Computed values

solid Zn(C19H27N2)(Me) (C19H27N2 has SMILES c1ccc([N-]C2CCCCC2)c(=NC2CCCCC2)cc1), molecular solid, P-1, 4 f.u. per primitive cell | rev-vdW-DF2 | volumetric mass density 1.326 g/cm³